Simulation summary

Calculations on a sheet of HgTlF6 (P-1) (2 layers) with rev-vdW-DF2 yield a vacuum work function of 9.06 eV.
With HISS+SOC, we obtain for a two-dimensional structure of GaAl3N3Sb (P3m1, #156) (2 layers) (remark: doubtful) a vacuum work function of 4.83 eV.
With PBEsol, we obtain for a slab model of the (001) surface of ZrAg4 (about 14 Å thick ({110} on the underlying cubic axes)) a vacuum work function of 3.61 eV.
Calculations on a slab model of the (100) surface of Ag4In5 (about 10 Å thick) with rev-vdW-DF2 yield a vacuum work function of 4.25 eV.
With PBEsol, we obtain for a Bi-for-vanadium substitution in a sheet of VPdTe4 (1 in 6) a vacuum work function of 4.64 eV.
Calculations on the (010) surface of La2Co2Ge2N (C2/m) (7.9 Å film) with PBEsol yield a vacuum work function of 3.71 eV.
Calculations on a slab model of the (100) surface of MgZrSb (about 11 Å thick (on the ordered crystal's own axes), with Zn for the outermost Mg) with PBEsol yield a vacuum work function of 3.97 eV.
With HSE03, we obtain for a (1 0 0) slab of ScAu3 (Pmmn, #59) (4.8 Å film) (remark: doubtful) a vacuum work function of 4.37 eV.
With PBEsol, we obtain for the (110) surface of TaNbVW (F-43m) (9.0 Å film) a vacuum work function of 4.72 eV.
With rMS-RPBEl, we obtain for a (1 0 0) slab of CaCoNiSi2 (I-4m2, #119) (7.7 Å film) (remark: doubtful: the cells may differ in a second way, such as a distortion that only some of them made, so their differences needn't come from the stated change) a vacuum work function of 3.98 eV.
With LDA, we obtain for a (0 1 0) slab of Cr4N (Fdd2, #43) (9.2 Å film) a vacuum work function of 4.06 eV.
With PBEsol, we obtain for a (1 0 0) slab of YCoGe2 (Cmcm, #63) (4.1 Å film) a vacuum work function of 3.63 eV.
With r2SCAN, we obtain for a (1 1 0) slab of Nb2CrRu (P4/mmm, #123) (6.6 Å film) a vacuum work function of 4.41 eV.
With HSE06, we obtain for a (0 0 1) slab of Pd4As (P-421c, #114) (8.5 Å film) a vacuum work function of 4.67 eV.
Calculations on a (0 0 1) slab of NbWB (Cmcm, #63) (4.7 Å film) with r²SCAN+SOC yield a vacuum work function of 3.90 eV.
With TM, we obtain for a (1 0 0) slab of TlInSe (C2/m, #12) (21.6 Å film) a vacuum work function of 3.45 eV.
With r2SCAN, we obtain for a slab model of the (001) surface of Fe3Co4 (about 10 Å thick ({100} on the underlying cubic axes), with Ni for the outermost Co) a vacuum work function of 4.43 eV.
With TASK, we obtain for a two-dimensional structure of SbSeCl (P3m1, #156) (4 layers) (remark: doubtful) a vacuum work function of 3.82 eV.
With HSEsol, we obtain for a slab model of the (110) surface of Ti3WRu2 (about 9 Å thick, with Ir for the outermost Ru) a vacuum work function of 4.79 eV.
With r2SCAN, we obtain for a (0 0 1) slab of Ti2NbGe6 (C222, #21) (6.7 Å film) a vacuum work function of 4.26 eV.
Calculations on the (110) surface of TaWMoSi6 (I4mm) (4.5 Å film) with PBEsol yield a vacuum work function of 4.50 eV.
With PBEsol, we obtain for a (11-20) slab of Nb2CuC MAX phase (7.8 Å film) a vacuum work function of 3.34 eV.
Calculations on a (0 0 1) slab of Ti5NbIr6 (Immm, #71) (12.2 Å film) with HSE06 yield a vacuum work function of 4.50 eV.
Calculations on a slab model of the (100) surface of La2SnSe5 (about 12 Å thick (on the ordered crystal's own axes), with S for the outermost Se) with rev-vdW-DF2 yield a vacuum work function of 5.34 eV.
Calculations on a slab model of the (110) surface of MgNbCo2 (about 11 Å thick, with Ga for the outermost Mg) with PBEsol yield a vacuum work function of 4.45 eV.
Calculations on a (0 1 0) slab of ordered Sn0.4Si0.2Ge0.4 (C2/m, #12) (7.6 Å film) with WC yield a vacuum work function of 4.33 eV.
Calculations on a (0001) slab of Rh3In4 (R-3m, #166) (21.7 Å film) with PBEsol yield a vacuum work function of 4.37 eV.
Calculations on a (0 1 0) slab of Sc2CoSiGe (C2/m, #12) (7.9 Å film) with r2SCAN yield a vacuum work function of 4.12 eV.
With HSE06, we obtain for a (10-10) slab of MoPd3 (R-3m, #166) (7.9 Å film) a vacuum work function of 4.64 eV.
With HSE06, we obtain for a (11-20) slab of CrWCN (P3m1, #156) (4.2 Å film) (remark: doubtful) a vacuum work function of 4.07 eV.
Calculations on a (1 1 0) slab of Au2Zn2Al (Cmc21, #36) (12.5 Å film) with optB88-vdW (remark: doubtful: the cells may differ in a second way, such as a distortion that only some of them made, so their differences needn't come from the stated change) yield a vacuum work function of 4.67 eV.
Calculations on a (1 1 0) slab of NbMnRuIr (F-43m, #216) (4.4 Å film) with TM yield a vacuum work function of 4.52 eV.